Simulation summary

PrPS [Pnma, orthorhombic] by r2SCAN+rVV10 → ΔE_f -1.82 eV/atom
HfVSi [P4/nmm] by r2SCAN → ΔE_f -0.78 eV/atom
Ti3Ge [P63/mmc, hexagonal], no spin by r2SCAN → ΔE_f -0.43 eV/atom
triclinic Ag2Mo2O7 by r2SCAN → ΔE_f -1.58 eV/atom
Ti8C3N4 [C2/m, monoclinic] by r2SCAN → ΔE_f -1.51 eV/atom
YPtSb [F-43m, cubic] by HSEsol → ΔE_f -1.45 eV/atom
BiTiNbO6 [P1, triclinic] by HSE06 → ΔE_f -2.49 eV/atom
LuInO3 [Ibca, orthorhombic] by HSE06 → ΔE_f -2.63 eV/atom
Sm2Pd4Ga3 [C2/m, monoclinic] by r2SCAN → ΔE_f -0.81 eV/atom
NiPdGe [P4/nmm, tetragonal] by r2SCAN → ΔE_f -0.44 eV/atom
FePt2 [I41/amd, tetragonal] by r2SCAN → ΔE_f -0.31 eV/atom
ThNiGe3 [P2/m] by r2SCAN → ΔE_f -0.58 eV/atom
Hf8C3N2 [R-3m] by r2SCAN → ΔE_f -1.17 eV/atom
Gd3Sb5O12 [I-43m, cubic] by r2SCAN → ΔE_f -2.37 eV/atom
Ba2GeTe2S2 [P21/m] by r2SCAN+rVV10 → ΔE_f -1.53 eV/atom
Lu4Zr3O12 [P-1] by r2SCAN → ΔE_f -3.82 eV/atom